Simulation summary

Formula  Space group  Case  Functional  Result  lab value
T2-B2SiW5  -  -  PBEsol, harmonic  softest optical mode frequency at q = 0 in GGA-PBEsol (negative if unstable) 101 cm⁻¹; highest Γ-point phonon frequency without LO-TO splitting (PBEsol) 613 cm⁻¹; lowest cell-doubling zone-boundary phonon frequency from PBEsol (imaginary frequencies given as negative) 73 cm⁻¹; PBEsol frequency of the most unstable phonon mode (negative, or 0 if no mode is unstable) 0 cm⁻¹; highest phonon frequency calculated with PBEsol 613 cm⁻¹; average phonon frequency (PBEsol) 272 cm⁻¹  -
K3O6Pb4Tl  R3  -  DFT (r2SCAN)  magnetic moment 0.00 Bohr magnetons per atom  -
LaMgNi4  F-43m  -  DFT (r2SCAN)  formation energy -0.24 eV/atom  -
ordered Sn0.5Ge0.5F2  P2/c  -  optB86b-vdW  mass density 4.40 g cm⁻³  -
Cl4I2Rb2Te  C2/m  -  r²SCAN+rVV10  formation energy -1.29 eV/atom  -
CsF5Ti  P4/mmm  -  DFT (PBEsol)  mass density 3.37 g cm⁻³  -
Ca2N2Zn  I4/mmm  -  DFT (r2SCAN)  mass density 3.61 g cm⁻³; energy above the convex hull of competing phases -120 meV/atom; cohesive energy per atom 3.91 eV/atom  -
AsPS3  R3m  -  r²SCAN+rVV10  calculated Kane energy at the minimum direct band gap 1.65 eV  -
K3Nb2O14V3  P31m  -  DFT (r2SCAN)  V/N 15.4 Å³ per atom  -
Cd2CoO6Ta  R-3  temperature: 300  Boltzmann equation in PET-MAD, on a structure that the potential relaxed and DFT didn't  wave-like tunneling fraction of κ_L at 300 K from the Boltzmann transport equation with a machine learning potential 14 %; proportion of heat-carrying phonon scattering due to 4-phonon interactions at 300 K (Peierls-Boltzmann equation, machine-learning force field) 17 %; mean free path above which phonons carry half of the heat at 300 K (Boltzmann transport, machine-learned potential) 3.3 nm  -
BBe2CuS4  Pmn2_1  -  DFT (r2SCAN)  formation energy -0.83 eV/atom  -
GaTcZr  Imma  -  anisotropic Eliashberg theory in PBEsol  anisotropic Eliashberg T_c 1.0 K  -
AlGe2LiRh4  P4/mmm  -  DFT (r2SCAN)  formation energy -0.73 eV/atom  -
LiMg2Ni2Sb2  R3m  -  DFT (PBEsol)  mass density 6.03 g cm⁻³; density of states at the Fermi level 0.25 per eV per atom  -
I2ScSe2Y  P2_1/m  -  hybrid DFT (HSE06)  calculated minimum direct band gap 2.56 eV  -
FeB  P-6m2  -  DFT (r2SCAN)  mass density 6.90 g cm⁻³; cohesive energy per atom 5.36 eV/atom; density of states at the Fermi level 0.339 per eV per atom  FeB (Pnma): density 6.75 g/cm³
BBe2F2LiO3  Ccc2  -  r²SCAN+rVV10  mass density 1.77 g cm⁻³; energy above the convex hull of competing phases 47 meV/atom; cohesive energy per atom 5.91 eV/atom  -
In2SeTe2  R3m  -  r²SCAN+rVV10  formation energy -0.48 eV/atom  -
Br5KSn2  I4/mcm  -  r²SCAN+rVV10  hole effective mass in the heaviest direction 2.01 mₑ; energy separation between the highest and second-highest valence bands at the VBM k-point 0.28 eV; minimum CB to CB+1 separation ΔE_min around the CBM 0.36 eV; smallest energy separation to the next band among states near the valence band maximum 0.01 eV  -
HgMoO6Sr2  P2_1/c  -  DFT (r2SCAN)  formation energy -2.29 eV/atom  -
Li5ZnAlSn  R3m  -  DFT (r2SCAN)  V/N 16.2 Å³ per atom  -
N6Sc3Ta2  C2/m  -  DFT (PBEsol)  square-wire resistivity ρ (w = 8 nm, T = 300 K) 67.6 uOhm cm  -
Au3ScBr6  P312  -  DFT (r2SCAN)  mass density 6.22 g cm⁻³; energy above the convex hull of competing phases 54 meV/atom; cohesive energy per atom 3.06 eV/atom  -
Mo3Si3Ti2  P1  -  r²SCAN+rVV10, from the Fermi surface  mean intraband plasma frequency 1.89 eV  -